DFT results

An In_{Al} center (site 1 of 3) in ordered Ga0.25Al0.75P0.25Sb0.75 in Pm, No. 6 (1 out of 12) was studied in r2SCAN meta-GGA, where its lattice constant a equals 6.979 Å, its lattice constant b equals 4.231 Å, its lattice constant c equals 7.343 Å, its mean distance from the doped site to its 4 nearest neighbours equals 2.737 Å and its change in volume per atom equals 1.132 %.
Within r2SCAN meta-GGA, NbRh4Al5 in P4/mmm, No. 123 is found to have a lattice constant a of 2.961 Å, a lattice constant c of 15.84 Å, a density of 7.643 g/cm³, a mean distance to the nearest neighbour of 2.599 Å and a shortest distance between two atoms of 2.569 Å.
Within r2SCAN meta-GGA, LaRu in P63/mmc is found to have a lattice constant a of 4.934 Å, a lattice constant c of 4.843 Å, a density of 7.806 g/cm³, a mean distance to the nearest neighbour of 2.758 Å and a shortest distance between two atoms of 2.422 Å.
Within r2SCAN meta-GGA, an In_{Mg} center in MgCo2P2 in I4/mmm, No. 139 (1 out of 5) is found to have a lattice constant a of 3.771 Å, a lattice constant c of 8.932 Å, a mean distance from the doped site to its 16 nearest neighbours of 2.907 Å and a change in volume per atom of 1.468 %.
A Cu_{Al} center (next to 3 C) in Al6C3N2 in R-3m, No. 166 (16.7% Cu substitution) was studied in r2SCAN meta-GGA, where its lattice constant a equals 3.192 Å, its lattice constant c equals 41.56 Å, its mean distance from the doped site to its 3 nearest neighbours equals 1.952 Å and its change in volume per atom equals -0.845 %.
Within r2SCAN meta-GGA, a Pt_{Ni} center (site 1 of 2) in Hf3Co2Ni4Si6 in C2/m, No. 12 (1 out of 12) is found to have a lattice constant a of 10.38 Å, a lattice constant b of 3.729 Å, a lattice constant c of 11.19 Å, a mean distance from the doped site to its 4 nearest neighbours of 2.350 Å and a change in volume per atom of 1.088 %.
A Sn_{Be} center in orthorhombic beryllium silicon nitride (1 out of 8) was studied in HSE06 hybrid DFT, where its lattice constant a equals 5.065 Å, its lattice constant b equals 5.820 Å, its lattice constant c equals 4.779 Å, its mean distance from the doped site to its 4 nearest neighbours equals 2.160 Å and its change in volume per atom equals 6.307 %.
A vanadium substitutional on titanium in HfTiN2O in I4mm, No. 107 (1 out of 5) was studied in r2SCAN meta-GGA, where its lattice constant a equals 3.876 Å, its lattice constant c equals 10.36 Å, its mean distance from the doped site to its nearest neighbour equals 1.718 Å and its change in volume per atom equals -0.596 %.
Within r2SCAN+D3(BJ), NbWV2S8 in P3m1, No. 156 is found to have a lattice constant a of 3.214 Å and a lattice constant c of 24.31 Å.
Sc3Ti2TaN6 in C2/m, No. 12 was studied in DFT (PBEsol), where its lattice constant a equals 5.311 Å, its lattice constant b equals 9.193 Å and its lattice constant c equals 5.354 Å.
Ag2HgGeS3Te in Cm, No. 8 was studied in HSE06 hybrid DFT, where its lattice constant a equals 8.332 Å, its lattice constant b equals 8.082 Å, its lattice constant c equals 7.241 Å, its density equals 5.850 g/cm³, its mean distance to the nearest neighbour equals 2.404 Å and its mean distance from Ge to its 3 nearest neighbours equals 2.236 Å.
Within r2SCAN meta-GGA, Ge substituting for In (next to 1 As and 3 P) in In2Ga4PAs5 in P3m1 (1 in 8) is found to have a lattice constant a of 4.078 Å, a lattice constant c of 20.08 Å, a mean distance from the doped site to its 4 nearest neighbours of 2.444 Å and a change in volume per atom of -0.323 %.